Crystal, Symmetry, Case, Functional, Volume [A^3/atom]
Nd2S3, Pnma, -, DFT (r2SCAN), 23.9
RuMo3VNb3, Pmmm, no spin, DFT (r2SCAN), 15.9